Crystal, Space group, Case, Method, Remark, Result
KTaO3, Pm-3m, -1.2% biaxial strain in the (001) plane, r²SCAN, -, strain energy E_s 6.494 meV atom⁻¹; average in-plane stress (tensile positive) -6.636 GPa
AlBP2, P-4m2, -0.75% biaxial strain in the (110) plane, LDA, -, strain energy E_s 1.205 meV atom⁻¹; average in-plane stress (tensile positive) -1.692 GPa
AlH3, R-3c, +1% biaxial strain in the (10-10) plane, PBE, -, strain energy E_s 0.472 meV atom⁻¹; average in-plane stress (tensile positive) 0.838 GPa
antifluorite magnesium silicide, -, uniaxially strained by +1.6% along [111], WC, -, strain energy E_s 1.757 meV atom⁻¹; σ_uniaxial (tensile > 0) 1.657 GPa
wurtzite gallium nitride, P6_3mc, "(11-20)-plane biaxial strain: +1.6%, cell clamped out of plane", PET-OMat-S (machine-learned potential), -, strain energy E_s 7.689 meV atom⁻¹; average in-plane stress (tensile positive) 6.313 GPa
BeTe (beryllium telluride), F-43m, +3.6% biaxial strain parallel to (110), GFN1-xTB (tight binding), -, strain energy E_s 32.92 meV atom⁻¹; average in-plane stress (tensile positive) 6.525 GPa
body-centered cubic rubidium, -, +1.6% biaxial strain parallel to (001), SevenNet-0 (machine-learned potential), doubtful: the cell may not be fully relaxed, strain energy E_s 0.000 meV atom⁻¹; average in-plane stress (tensile positive) 0.000 GPa
ordered Ga0.5Al0.5N, P4/mmm, uniaxially strained by -2% along [001], LDA, -, strain energy E_s 4.525 meV atom⁻¹; σ_uniaxial (tensile > 0) -8.121 GPa
rock salt sodium chloride, Fm-3m, +0.75% biaxial strain parallel to (001), SevenNet-0+D3(BJ) (machine-learned potential), -, strain energy E_s 0.517 meV atom⁻¹; average in-plane stress (tensile positive) 0.496 GPa
antifluorite sodium selenide, Fm-3m, +3% biaxial strain parallel to (001), SevenNet-0 (machine-learned potential), -, strain energy E_s 6.833 meV atom⁻¹; average in-plane stress (tensile positive) 1.318 GPa
ordered In0.5Al0.5N, R-3m, "(0001)-plane biaxial strain: +2%, cell clamped out of plane", PBEsol, -, strain energy E_s 13.26 meV atom⁻¹; average in-plane stress (tensile positive) 9.866 GPa
RuO2 (ruthenium dioxide), P4_2/mnm, uniaxially strained by +2.25% along [110], SevenNet-0 (machine-learned potential), -, strain energy E_s 3.295 meV atom⁻¹; σ_uniaxial (tensile > 0) 4.469 GPa